dissociation of adsorbed SiN into adsorbed N and Si on Al/Ni-terminated NiAl(110) / rev-vdW-DF2 / stretched N-Si bond length in the TS geometry (bond breaking): 2.58 Å / absolute value of the transition-state imaginary frequency, frozen slab: 70 cm-1 / Bader charge on the adsorbate in the transition state (net): -1.74 e / zero-point energy contribution to the forward activation barrier: -0.03 eV
gas-phase dissociative ionization e⁻ + SiHMeCl → SiMeCl + H⁺ + 2 e⁻ / r²SCAN-D4//ωB97X-D3(BJ) (remark: not checked against measurements) / thermodynamic threshold energy at 0 K: 16.27 eV
near-interface Fe_In after H addition in a stack of amorphous Al2O3 on (001)-oriented bixbyite In2O3, 3.7 Å away from interface 1, within the bixbyite In2O3 / r2SCAN meta-GGA (remark: one site in one model; shallow levels aren't counted) / equilibrium charge state at any Fermi energy within the band gap of bixbyite-phase In2O3: 1 e
wurtzite AlN co-doped with Ca on 2.08% of cation sites and O on 2.08% of anion sites, fully relaxed, single Al47CaN47O SQS, single domain / r²SCAN+rVV10 (remark: not checked against measurements) / e33 piezoelectric coefficient: 1.55 C/m2 / e31 piezoelectric coefficient: -0.61 C/m2 / e15 piezoelectric coefficient: -0.33 C/m2 / e31,f: -1.07 C/m2
BBB* → B2* + B* on Al/Sc-terminated Al3Sc(111) / rev-vdW-DF2 (remark: not checked against measurements; the surface itself rearranges; an adsorbed atom has sunk below the surface) / ΔE of reaction with adsorbates at infinite separation: -0.89 eV
O vacancy near the interface of amorphous Al2O3 on one-layer MoS2, 1.5 Å into the amorphous Al2O3 from interface 1, total charge +1, reaction: H in the O vacancy → the vacancy + H on a nearby anion / HISS (remark: one path at one site in one model; may include a change elsewhere in the stack; not checked against measurements) / barrier for the forward reaction: 2.99 eV / barrier height for the reverse reaction: 1.55 eV / ΔE = E_final − E_initial: 1.44 eV
a free-standing (010) film of 4 cation layers cut from polar orthorhombic (Pca21) HfO2, polar axis c, bare / HSE06 on r²SCAN+rVV10 geometries (remark: not checked against measurements; it may have no barrier to the lower form; only metastable; the k-mesh can miss a band edge) / electron affinity E_vac − E_C (bulk E_C, avg. of both faces): 2.42 eV
near-interface trivalent silicon (two Si back bonds, one O back bond), HfO2 on Si(001), 0.4 Å into the Si from interface 1, the upper (001) face of Si against HfO2, total charge 0, reaction: Si• + H2O → Si-OH + H / LC-ωPBE (remark: one path at one site in one model; the released atom ends up bonded, not free; an end point may not be fully relaxed; more than one step, with one saddle converged; not checked against measurements) / transition-state energy, E_TS, with the bare neutral dangling bond and H2O in the gas phase as the energy zero: 0.49 eV
reaction Ta(N(CH3)2)3N* + H* → Ta(N(CH3)2)2N* + HN(CH3)2* on N-terminated ε-TaN(10-11) / optB88-vdW//rev-vdW-DF2 (remark: the same calculation in rev-vdW-DF2 missed its lab check; a lower path, on which other bonds change too, may exist) / activation barrier from reactants adsorbed at infinite separation: 2.27 eV
the gas-phase reaction Ir(allyl)(chd) → Ir(allyl) + chd, chd: 1,3-cyclohexadiene / a collision-limit estimate on ωB97M(2)//PBE0-D3(BJ) (remark: not checked against measurements) / upper-limit estimate of log10(k_∞ / s⁻¹) at T = 200 °C: -18.4 / upper-limit estimate of log10(k_∞ / s⁻¹) at T = 300 °C: -11.8 / upper-limit estimate of log10(k_∞ / s⁻¹) at T = 400 °C: -7.1
Al9 Ni2 Sr1 (P6/mmm), relaxed using the r2SCAN functional / PBEsol + Boltzmann transport with a constant relaxation time (remark: the same calculation in r2SCAN missed its lab check on Hall coefficients for a constant mean free path; the mean Hall coefficient's sign depends on the scattering that is assumed) / ordinary Hall coefficient for B ∥ a and ω_cτ ≪ 1 at 295 K (R_H < 0 for electrons): 4.64 ×10⁻¹⁰ m³/C / ordinary weak-field Hall coefficient at 295 K with the field along the c axis (negative for electron-like carriers): 0.925 ×10⁻¹⁰ m³/C / directionally averaged low-field Hall coefficient R_0 at T = 295 K: 3.40 ×10⁻¹⁰ m³/C
amorphous 2:1:2 indium-gallium-zinc oxide, O atom (bonded to 2 Ga and 1 Zn; 3.65 Å from the defect) at an O vacancy holding one H (charge +1; as H on metal; the missing O was bonded to 1 In, 1 Ga and 1 Zn; nearest metals Ga at 1.8 Å, Zn at 1.9 Å, In at 2.2 Å, In at 3.5 Å and Ga at 3.5 Å) / r2SCAN meta-GGA (remark: such values missed their lab check; a learned potential made the glass) / C_Q (e²qQ/h) of ¹⁷O: 4.41 MHz / η (EFG): 0.27
Si vacancy near the interface of SiO2 on Si(001) under 1.5% biaxial tension, depth 7.6 Å in Si (interface 1), site coordinated by 4 Si / HSE06 hybrid DFT (remark: one site in one model; the defect moves or rebonds away from this site) / spin-only total magnetic moment of the supercell, charge state -2: 0.00 μB / shortest Si–Si internuclear distance across the vacancy with defect charge q = -2: 2.44 Å
gas-phase dissociative ionization e⁻ + NiCpH → NiCp + H⁺ + 2 e⁻ / r²SCAN-D4//ωB97X-D3(BJ) (remark: not checked against measurements) / thermodynamic threshold energy at 0 K: 16.74 eV
second transition state in the aqueous cleavage of the Si-Si bond of Si(OSiH3)(SiH3)2-SiH3 (a cluster model of silicon under its native oxide) by water, 3 further explicit waters, in pure water, associative path; at this point: Si-Si breaks / B3LYP-D4/C-PCM / d(Si–Si) for the bond to the leaving group: 3.552 Å / imaginary frequency (absolute value): 54 cm-1
an isolated pair of neutral Ge and Ru atoms, lowest electronic state found, relative to the separate atoms / scalar-relativistic Hartree-Fock (remark: not checked against measurements) / E_int at R = 0.7 Å: 641.0 eV / E_int at R = 0.8 Å: 389.9 eV / E_int at R = 0.9 Å: 246.3 eV / E_int at R = 1 Å: 157.7 eV / E_int at R = 1.1 Å: 101.8 eV / E_int at R = 1.2 Å: 65.29 eV